DFT results

bare Mo(110), surface Mo atom (bonded to 10 Mo, and to Si of the adsorbate; 0.1 Å below the adsorbate-free surface's top heavy atom) beside reacted Si2Cl6 (split into 2 × ClSi (on Mo) and 4 × Cl (on Mo)), coverage 0.89 per nm² / PBEsol ΔSCF on r2SCAN+rVV10 geometries (remark: its lab check passed, but had no case like this; other products may be lower) / Mo 3d5/2 core-electron binding energy (CEBE) from E_F on a scale anchored to one measured line: 227.57 eV / Mo 3d5/2 core-level shift with respect to the substrate line: -0.32 eV